Calculated properties

O interstitial in an amorphous Ga-Zn mixed oxide (Ga:Zn = 1:2 by moles of metal), site whose charge-0 minimum is a peroxide ion, with neighbours Zn (1.96 Å), Ga (1.98 Å) for one O and Ga (1.89 Å), Zn (2.08 Å) for its partner O
functional: HSE06 (relaxed in HSE06)
remark: a learned potential made the glass; not checked against measurements, and a related check on crystals missed; the RPA puts such levels lower in energy; one site in one model
(0/2-) transition level below the conduction band: 1.66 eV

In-Zn-O in the amorphous phase (In:Zn at. ratio 1:3), Zn atom (bonded to 4 O; 2.95 Å from the defect) at an O vacancy with one H 3.7 Å away (charge -1; as H on metal; the missing O was bonded to 4 Zn; the metals nearest to the vacant site are Zn at 1.3 Å, Zn at 1.7 Å, Zn at 1.7 Å, Zn at 2.8 Å and In at 3.3 Å)
functional: LAK on r2SCAN geometries
remark: such values missed their lab check; a learned potential made the glass; it may ionize in a larger cell; metals trap two of the electrons, and in HSE06 such forms are almost never as stable as charge +1; includes a lasting rearrangement of the glass; the sign means little, as η is near 1
C_Q (e²qQ/h) of ⁶⁷Zn: -10.2 MHz

amorphous In-Ga-Zn oxide (In:Ga:Zn = 1:4:1), O atom (bonded to 2 Ga and 1 Zn at 1.83 to 1.99 Å) (the higher in coupling of 2 such), defect-free, quenched sample 7
functional: LAK on r2SCAN geometries
remark: such values missed their lab check; a learned potential made the glass
C_Q(¹⁷O): 5.87 MHz

OH/NH-terminated β-Si3N4(0001) (6.0 OH/nm², 6.0 NH/nm²), etch step (*N)2Si(OH)2 + H2O(g) → (*N)Si(OH)3 + *NH (H2O breaking the Si-N back bond; once the site has reacted with 1 H2O; the site also has a dative bond to *NH2), lateral cell size: 1.50 nm²
functional: RPBE//r2SCAN+rVV10
remark: not checked against measurements; the surface is metastable, as it has a lower form
pre-reaction adsorption energy (negative = favorable): -0.48 eV

the reaction Ru(C6H6)(chd)* → Ru(cyclo[CCHCHCHCHCH])(chd)* + H* on Al-terminated RuAl(100) precovered with 16.1 H per nm², 1.61 nm² cell, chd: 1,3-cyclohexadiene
functional: harmonic transition-state theory on RPBE//rev-vdW-DF2
remark: the barrier may be too high, as the path starts above the reactants' lowest state; may be too fast, as any rise to the separated fragments isn't counted
log10(k_f/s⁻¹) at 200 °C: 1.0
log10(k_f/s⁻¹) at 300 °C: 3.2
log10(k_f/s⁻¹) at 400 °C: 4.7

Al(N(CH3)2)2Cl adsorbed on Al-terminated D023-ZrAl3(110)
functional: optB88-vdW//rev-vdW-DF2
remark: the same calculation in rev-vdW-DF2 missed its lab check on binding energies
harmonic ΔG_ads at 200 °C, 10 Pa: -1.44 eV
harmonic ΔG_ads at 300 °C, 10 Pa: -1.12 eV
harmonic ΔG_ads at 400 °C, 10 Pa: -0.81 eV

gaseous AsH2(NiPr2), name: (diisopropylamino)arsine
functional: binary-encounter-Bethe (BEB) theory on G0W0 levels//ωB97X-D3(BJ)
remark: not checked against measurements
energy of the electron-impact ionisation cross-section maximum: 70 eV

4H-SiC [P63mc], N on C's site next to interstitial N, on the quasi-cubic site of C, net spin 0 μB at charge +2 and 1 μB at charge +1
functional: hybrid DFT (HSE06)
remark: the pair isn't bound at some charges; such barriers missed their lab check, and real ones can be far lower
Marcus activation energy for electron capture by the defect in charge state +2: 2.45 eV
classical hole capture barrier at charge +1 from the configuration coordinate diagram: 0.00 eV
nonradiative hole capture barrier in the Marcus approximation, charge state +1 before capture: 0.00 eV

(001)-oriented polar orthorhombic Hf0.5Zr0.5O2 (space group Pca2_1) between short-circuited titanium-terminated TiN(111) electrodes, 8 cation planes thick, ordered alloy, rock-salt TiN strained to fit the film, single domain, polarization counted from cubic fluorite, with Sn in place of all the outermost cations at its top interface, at the bottom electrode
functional: LDA on r2SCAN+rVV10 geometries
remark: the same calculation in r2SCAN+rVV10 missed its lab check; an interface reacted; includes any change in the interface's bonding
n-type Schottky barrier for P away from the electrode relative to P toward it: 0.33 eV

indium dangling bond with two As neighbours and one O neighbour plus an added F atom, near an Al2O3/InAs(001) (In-terminated) interface, 0.5 Å inside InAs from interface 2, where its bottom cation-terminated (001) surface meets Al2O3
functional: hybrid DFT (HSE06)
remark: one site in one model; a nearby site is lower; a lower state of another sort isn't counted; the site was built around H, so may be tight; a lower structure may be missing; the passivant also bonds to other atoms; includes a wider rearrangement of the stack; not checked against measurements
binding energy of F relative to an interstitial F 7.3 Å into the InAs, E_F at the VBM of InAs (positive = bound): 0.95 eV
binding energy (positive if bound) relative to interstitial F 7.3 Å into the InAs, Fermi level at mid-gap of InAs: 1.1 eV
binding energy (bound if positive) versus interstitial F at a depth of 7.3 Å in InAs, Fermi energy at the CBM of InAs: 1.1 eV

cubic ordered Mg0.75Cd0.25Te [P-43m, #215], Ta replacing Mg, alloy with ordered site occupancies
functional: hybrid DFT (HSE06)
full width at half maximum of the emission band at 300 K for electron capture at charge +2: 0.29 eV

adsorbate-free Ru(0001) surface, ordered monolayer of the thiol C18H38S (R-SH → RS* + ½ H2, R = octadecyl), surface density 5.29 molecules per nm², 1 in each cell
functional: BEEF-vdW on rev-vdW-DF2 geometries
remark: this kind of calculation missed its lab check; such changes were mostly too negative
work function change upon coating: -2.26 eV

one O atom on free-standing graphene with a six-atom hole (one ring) whose 6 rim atoms are replaced by O, where the atom lands
functional: r2SCAN+rVV10
perpendicular distance to the sheet mid-plane: 1.40 Å
atoms-in-molecules (Bader) charge of the oxygen atom: -0.89 e
site-projected magnetic moment of O inside its PAW sphere: 0.00 μ_B
minimum guest-to-sheet oxygen–carbon distance r_min: 1.45 Å
largest atomic shift in the 2D host lattice: 0.26 Å
total spin magnetic moment: 0.00 μ_B

a-SiO2 capped with 2.1 trimethylsiloxy and 2.1 OH groups per nm², surface Si atom (bonded to O and 2 C, and to O of the adsorbate; 1.8 Å below the adsorbate-free surface's top heavy atom) beside reacted O3 (turned into CH3O3 (with CH3 from the slab, on Si)), coverage 0.69 × 10¹⁴ cm⁻²
functional: r2SCAN+rVV10
remark: one small patch, and a learned potential made the glass; the surface is metastable, as it has a lower form; other products may be lower
Si–O bond length: 1.64 Å
Si–C bond length: 1.85 Å
surface–adsorbate Si–O bond length: 1.68 Å

amorphous In-Ga oxide (In:Ga = 1:5), Ga atom (bonded to 5 O at 1.84 to 2.28 Å), defect-free, quenched sample 7
functional: r2SCAN with semicore states
remark: such values missed their lab check; a learned potential made the glass
nuclear quadrupole coupling constant C_Q of ⁷¹Ga: -27.7 MHz

Si(OH)F2-CH2SiH3 Si-C bond oxidation by aqueous H2SO5, cluster model of SiC or SiCO, 3 more explicit waters, c(etchant) = 1 mol/L, etchant preassembled, oxidation in multiple steps
functional: r2SCAN-D4/SMD//B3LYP-D4
remark: this method missed its lab check
largest free energy barrier at 25 °C measured from the reactants or any preceding minimum: 87.3 kJ/mol
log10 of the Eyring rate constant per bond (s⁻¹) at 25 °C and 1 M preassociated etchant: -2.5

hexagonal titanium boride (TiB2) [P6/mmm, #191], Os replacing B
functional: RPBE on r2SCAN geometries
remark: not checked against measurements; may not be converged with the cell's size
solution energy of Os relative to bulk Os and bulk B: 7.88 eV

In-Zn-O in the amorphous phase (In:Zn at. ratio 1:5), O atom (bonded to 4 Zn; 3.84 Å from the defect) at interstitial H (charge -1; as H on metal; nearest metals In at 1.8 Å, Zn at 2.7 Å, In at 2.8 Å, Zn at 2.9 Å and Zn at 2.9 Å)
functional: DFT (r2SCAN)
remark: such values missed their lab check; a learned potential made the glass; usually not the lowest form at this charge; includes a lasting rearrangement of the glass
C_Q(¹⁷O): 2.75 MHz
η_Q: 0.49

cyclo[C(CH3)(SiI)CHCHCHCH]* dissociation to cyclo[C(CH3)(Si)CHCHCHCH]* + I* over the Sc/Si-terminated (010) surface of ScSi (indexed with c < a < b)
functional: r2SCAN+rVV10//rev-vdW-DF2
remark: the same calculation in rev-vdW-DF2 missed its lab check
activation energy from the adsorbed reactant: 0.04 eV

thermal ALD of HfSi on Si-terminated HfSi(210) (axes b < c < a) from Hf(CH3O)(MeCp)2(CH3), then Si2Cl6, then H2, doses: 10 Pa for 2 s then 100 Pa for 10 s then 100 Pa for 10 s, with 5 s purges
functional: a mean-field microkinetic model on rev-vdW-DF2 (worse than guessing on published processes)
remark: this model missed its lab check; the model has no sink for the precursor's carbon, so any that stays limits growth; some by-products' volatility is assumed; no growth of HfSi, with solid HfC favoured; that may be false, as this functional puts deposition too far uphill
net Hf loading per cycle at T = 200 °C: 0.00 atoms/nm²
net Si loading per cycle at T = 200 °C: 0.00 atoms/nm²
net Hf loading per cycle at T = 300 °C: 0.00 atoms/nm²
net Si loading per cycle at T = 300 °C: 0.00 atoms/nm²

alpha-Al2O3 [R-3c], C on O's site next to La on Al's site, charge -1, spin 1/2, about C1 symmetry, nucleus: C with 3 Al at 1.89 to 1.96 Å and 1 La at 2.32 Å, part of the defect and with the most spin
functional: DD-PBE0 on HSE06 geometries
isotropic ¹³C hyperfine coupling constant: 42.3 MHz
anisotropic ¹³C HFC A_aniso (A∥ = A_iso + 2A_aniso): 65.4 MHz
atomic spin population (Voronoi partitioning): 0.747 electrons

hydroxylated m-HfO2(001) with 7.6 bridging OH/nm², band of the O-H stretch of OH bonded to two Hf (the lower in wavenumber of 2 such; one mode per cell) at the reacting site after the step O-H* + O-MoO2Cl* → (O)2MoO2* + HCl (earlier: MoO2Cl2 binds at O-H and loses Cl as HCl), slab model with a cell area of 1.1 nm²
functional: DFT (PBEsol)
remark: not checked against measurements; the product may have lower forms; rough, from few k-points
IR intensity per cell summed over both in-plane directions: 47 km/mol

alpha-TeO2 [P41212, #92], Mn replacing Te
functional: DD-RSH-CAM
remark: a charge may not be stable; this method missed its lab check
maximum stable charge state: 3 e

one additional Ti atom in an amorphous SiOₓ network with x = 1.5, charge 0 e, most stable site in each amorphous cell, cell-averaged
functional: HSE06 on r2SCAN geometries
remark: not checked against measurements; the glass is a bond-switching model; the glass settled further in some cells
solution energy relative to a free Ti atom: -2.51 eV

cubic zinc selenide (ZnSe) [F-43m, #216], N on Se's site at the Zn core of the 30° Shockley partial, Burgers vector 1/6⟨112⟩, line along ⟨110⟩, glide plane (111), core structure: glide set, unreconstructed, one defect per 16.0 Å of line
functional: HSE06 on r2SCAN geometries
remark: not checked against measurements
lowest-formation-energy charge state in the dislocation core, E_F at midgap: -1 e
thermodynamically stable defect charge state in bulk, midgap Fermi level: -1 e

periclase (MgO), Ti–vacancy defect pair (Ti_Mg–V_O), charge 0, spin 1, about C4v symmetry, nucleus: O with 5 Mg at 2.08 to 2.12 Å and 1 Ti at 2.14 Å, 2.14 Å from the atom with the most spin, mean of 4 alike
functional: hybrid DFT (HSE06)
principal component of A(¹⁷O) with the smallest absolute value: 1.64 MHz
¹⁷O principal hyperfine coupling constant (middle by magnitude): 2.26 MHz
¹⁷O HFC principal value A_ii (greatest in magnitude): -5.61 MHz
core-polarization contribution to the ¹⁷O isotropic hyperfine coupling constant: 1.06 MHz

(001)-oriented polar orthorhombic ZrO2 (space group Pca2_1) between short-circuited boron-terminated ZrB2(0001) electrodes, t_FE = 8 cation layers, ZrB2 (AlB2 type) strained to the FE, abrupt interfaces, single domain, P referenced to Fm-3m fluorite
functional: PBEsol on r2SCAN+rVV10 geometries
remark: the same calculation in r2SCAN+rVV10 missed its lab check; includes any change in the interface's bonding
n-type Schottky barrier for P away from the electrode relative to P toward it: -0.47 eV

indium dangling bond with two P neighbours and one O neighbour plus an added F atom, near a HfO2/InP(001) (In-terminated) interface, 1.0 Å inside InP from interface 2, where its bottom cation-terminated (001) surface meets HfO2
functional: hybrid DFT (HSE06)
remark: one site in one model; a lower structure may be missing; the passivant doesn't stay bonded at the defect; the defect moves or rebonds away from this site; its depth differs with its charge; this method missed its lab check
Fermi level position above the InP VBM where the stable charge state changes between +2 and 0: 0.81 eV

polar Pca2₁ HfO2 with cation-site fractions of 6.25% Ba and 12.5% Nb, relaxed lattice parameters and positions (zero stress), one Hf26Nb4Ba2O64 SQS, no configurational averaging
functional: r2SCAN+rVV10
average Bader charge of Nb: 2.87 e
average Bader charge of Hf: 2.73 e
average Bader charge of Ba: 1.53 e
average Bader charge of O: -1.33 e

gaseous Zr(OEt)3, name: triethoxozirconium
functional: G0W0@ωB97X-D3(BJ)//ωB97X-D3(BJ)
remark: not checked against measurements
binding energy of occupied level 13, counted from the highest, with levels of like energy grouped: 20.2 eV
binding energy of occupied level 14, counted from the highest, with levels of like energy grouped: 23.7 eV
binding energy of occupied level 15, counted from the highest, with levels of like energy grouped: 29.6 eV
binding energy of occupied level 16, counted from the highest, with levels of like energy grouped: 35.5 eV
binding energy of occupied level 17, counted from the highest, with levels of like energy grouped: 36.6 eV

rutile SnO2 [P42/mnm, #136], Os replacing Sn, total magnetic moment 0 μB for q = +2 and 1 μB for q = +1, metastable configuration at q = +1
functional: HISS + one-dimensional multiphonon theory with HSE06 coupling
remark: a lower electronic state was found; other routes probably dominate; depends on where the coupling is taken; such values missed their lab check badly, and real capture can be far faster
direct non-radiative multiphonon capture cross-section for electrons at 300 K, defect initially in charge state +2: 7.4e-24 cm²

adsorbate-free Cu(110) surface, ordered monolayer of the amine C18H39N (R-NH2 → RNH2*, R = octadecyl)
functional: BEEF-vdW on rev-vdW-DF2 geometries
remark: this kind of calculation missed its lab check
surface density that minimises the energy per adsorbed molecule (3.72, 4.46 and 5.58 compared): 4.46 molecules/nm²